DFT results

Mo(C6H6)2-dosed a-Ta2O5, 4.7 OH/nm², i.e. O-H* + Mo(C6H6)2 → O-Mo(C6H6)(C6H6·H)*, reaction Mo(C6H6)(C6H6·H)* + H2 → MoH(C6H6)* + C6H6·H2, 1.27 nm² supercell, gas pressure 10 Pa; transition-state theory on ωB97M-V//r2SCAN+rVV10 (remark: not checked against measurements; one patch of a glass that a learned potential made; the slab has a lower form; with estimated vibrations); Arrhenius activation energy of desorption of the gaseous product (250 °C): 1.98 eV; log10 of the rate constant of desorption of the gaseous product in s⁻¹ (250 °C): -0.2
α-cristobalite SiO2(101) with 4.9 OCH3 per nm², reaction OMe* + MoOCl4 → MoOCl4(OMe)* (bound by one of its O in the place of that OMe), 1.63 nm² cell; rev-vdW-DF2//r2SCAN+rVV10 (remark: r2SCAN+rVV10 missed its lab check on barriers; an unconfirmed saddle); activation barrier (from the adsorbed state): 1.21 eV; transition-state energy (relative to the separated reactants): 0.70 eV
bare TiN(100) slab, bis(cyclopentadienyl)nickel adsorbed on a full inhibitor layer of butanethiol (bound by BuSH → C4H9S* + ½ H2; 5.6 per nm²), 1.78 nm² supercell, gas pressure 10 Pa; transition-state theory on rev-vdW-DF2//r2SCAN+rVV10 (remark: not checked against measurements; the reference layer relaxed to a lower form; with estimated vibrations); log10 of the equilibrium fractional coverage by the intact molecule, ignoring reactions (250 °C): -10.2
bare cubic TaN(100), distorted, reaction Hf(NMe2)4 → C8H23HfN4* + H* (by C-H scission, on the surface's metal atoms; Hf(NMe2)4 = tetrakis(dimethylamido)hafnium) at a full inhibitor layer of ethanol (bound by EtOH → C2H5O* + ½ H2; 7.8 per nm²), less one molecule per cell,, 1.54 nm² supercell, gas pressure 10 Pa; transition-state theory on rev-vdW-DF2//r2SCAN+rVV10 (remark: not checked against measurements; its electronic state is in doubt; the ideal slab's distortion is peculiar to this cell; with estimated vibrations); Arrhenius activation energy of the reaction from the adsorbed state (250 °C): 2.41 eV; log10 of the rate constant of the reaction from the adsorbed state in s⁻¹ (250 °C): -16.6; log10 of the reaction probability per collision (250 °C): -31.2